Task: estimate the RPBE//r²SCAN+rVV10 result for the reaction GaCl2* → GaCl* + Cl* (decomposition of an adsorbed fragment; the group's Cl moves to a surface In atom that is three or more bonds from its site, and its Ga atom bonds to a surface N atom that is two bonds from its site) at two bonded surface atoms (In-H and N-GaCl2) on otherwise adsorbate-free InN(10-10) surface (1.61 nm² cell) (remark: r2SCAN+rVV10 missed its lab check on barriers; the surface rearranged as it relaxed).
Answer: forward barrier from the beginning of the reaction path 0.17 eV and activation energy of the reverse reaction 0.14 eV

Task: estimate the PBEsol with a finer k-mesh on r²SCAN+rVV10 geometries result for a ferroelectric Pca2_1 Hf0.5Zr0.5O2(001) film sandwiched between Ti-terminated TiN(111) electrodes under short-circuit conditions (8 cation planes thick, ordered alloy, rock-salt TiN strained to fit the film, abrupt single-domain model, polarization counted from cubic fluorite, polarized from bottom to top, with one added H atom between cation planes 6 and 7 from the bottom, one per 79 Å², neutral cell) (remark: not checked against measurements; the film became distorted at an interface).
Answer: ΔEf(added H), H2 reference at 0 K, uncorrected -0.15 eV

Q: What does r²SCAN+rVV10 give for the reaction C2H5* → H* + C2H4(g) (β-hydride elimination; the group's β H atom goes to a surface As atom that is bonded to its site) at two atoms of one trimer (As-C2H5 and bare As) on otherwise clean GaAs(111)B-2×2 (1.66 nm² cell) (remark: other bonds change too; the saddle covers only part of the step; the surface rearranged as it relaxed)?
A: The TS distance between the H and As atoms that become bonded is 1.72 Å, the R(C-H) in the transition-state geometry, bond broken is 1.49 Å, the transition-state interatomic distance of the As–C bond broken in the reaction, smaller of two values is 3.55 Å, the TS bond length of the longer of the two As–C bonds that are cleaved is 3.90 Å and the lower bound on ν‡ (imaginary mode, absolute value) is 1140 cm⁻¹.

Task: estimate the HSE06 hybrid DFT result for vanadium (V, which isn't a vacancy) on Ti's site in anatase TiO2 (I41/amd) (charge -1, spin 1, about C2v symmetry, nucleus: O with 1 V at 1.93 Å and 2 Ti at 1.94 to 1.95 Å, 1.93 Å from the atom with the most spin).
Answer: site-projected net spin of p character (PAW sphere) -0.017 electrons